Calculations on an O vacancy with added F near the interface of amorphous ZrO2 on amorphous Al2O3 (0.9 Å into the amorphous Al2O3 from interface 1) with HISS (remark: one site in one model; includes a wider rearrangement of the stack; a lower structure may be missing; not checked against measurements) yield a dissociation energy for release of a free F atom, E_F = E_VBM of a-ZrO2 of 2.03 eV and a binding energy of F relative to a free F atom (positive if bound), Fermi level at midgap of amorphous ZrO2 of 4.96 eV. Calculations on a Ga dangling bond with three N back-bonds plus an added F atom near the interface between Si3N4 and the polar faces of GaN (depth 0.6 Å in the GaN, Ga-polar (0001) face against Si3N4, interface 1) with hybrid DFT (HSE06) (remark: one site in one model; the site was built around H, so may be tight; a lower structure may be missing; not checked against measurements) yield an energy gain on capture of a free F atom (positive if bound) without change of the charge state 0 of 5.60 eV, a binding energy relative to an isolated F atom (positive if bound) with the Fermi level at the valence band maximum of GaN of 3.04 eV, a binding energy relative to an isolated F atom with the Fermi level at midgap of GaN (positive = bound) of 4.65 eV and a binding energy relative to an isolated F atom with the Fermi level at the conduction band minimum of GaN (positive = bound) of 5.50 eV.